compound & symmetry & system & theory & remark & magnetic moment per atom [μ_B/atom] & experiment \\
\hline
rhombohedral NaYMn6O8 & No. 146 & - & PBE+U & - & 0.0 & - \\
rhombohedral Ca3CrFeO6 & No. 167 & - & r2SCAN & - & 0.2 & - \\
trigonal LaTiAl2O6 & No. 164 & - & r2SCAN & - & 0.1 & - \\
monoclinic VWO5 & No. 9 & - & PBE & - & 0.1 & - \\
hexagonal Li8CoO6 & No. 185 & +2% uniaxial strain along [0001], other dimensions held & PBE & doubtful & 0.1 & - \\
VS2 & - & sheet, +3% uniaxial strain in its plane, at right angles to a shortest lattice vector & PBE & - & 0.3 & - \\
monoclinic Co2AgCu & No. 8 & - & PBEsol & - & 0.8 & - \\
tetragonal MnFe6Pt & No. 123 & +1% uniaxial strain along [110] & PBEsol & - & 2.2 & - \\
tetragonal HfWCoSi2 & No. 119 & +1.5% biaxial strain in the (001) plane & PBEsol & - & 0.2 & - \\
Pt2MnGa & Fm-3m & on the lattice of Co2MnGa & r2SCAN & - & 1.0 & - \\
MnPS3 & - & nanosheet, on the lattice of MnPSe3 & HSE06 & - & 1.0 & - \\
hcp Ni & P63/mmc & - & LDA & - & 0.6 & Ni (phase not stated): saturation moment per atom 0.62 μB (total moment, spin plus orbital) \\
cubic PdMnSb & No. 216 & on the lattice of NiMnSb & PBEsol & - & 1.3 & unstrained PdMnSb (C1b, F-43m): saturation moment per atom 1.32 μB \\
ZrV3N4 & Cmmm & - & PBE & not the ground state; doubtful & 0.2 & - \\
tetragonal NaMnAs & No. 129 & - & r2SCANh & - & 0.0 & - \\
orthorhombic CoPt2Ni & No. 65 & - & PBE & not the ground state & 0.0 & - \\
cubic Cu3Sn4O12 & No. 204 & - & r2SCAN & - & 0.1 & - \\
cubic CoNiSi & No. 216 & on the lattice of PtNiSi & LDA & - & 0.5 & - \\
Sr3CdIrO6 & R-3c & - & HSEsol & - & 0.1 & - \\
CsCl-type CoSi & Pm-3m & - & PBE & - & 0.3 & - \\
cubic MoNi2Sn & No. 225 & +1% biaxial strain in the (001) plane & PBEsol & - & 0.3 & - \\
NbV2MoSe6 & R3 & - & r2SCAN & doubtful & 0.3 & - \\
hexagonal FeNbS2Se2 & No. 187 & - & rVV10 & - & 0.3 & - \\
trigonal Hf3V2Se8Te2 & No. 156 & -0.75% uniaxial strain along [1-100] & LDA & - & 0.2 & - \\